DFT results

Crystal; System; Method; Remark; Bader charge of the attacked B [e]; Bader charge of the leaving O [e]; Bader charge of the molecule's Cl [e]; Bader charge of the transferred H [e]
BPSG dielectric containing three boron and two phosphorus atoms per 14 silicon atoms (represented by Si28B6P4O75); reaction B-O + HCl → B-Cl + H-O of one molecule with one B-O bond, at one 1.37 Å bond picked for a low transition state, with the attacked B bonded to 3 O, and the leaving O to 1 B and 1 Si at an angle of 127° to the bond, in the product; r2SCAN+rVV10; "the glass is a bond-switching model; the attacked bond doesn't fully break"; 2.36; -1.50; -0.74; 0.69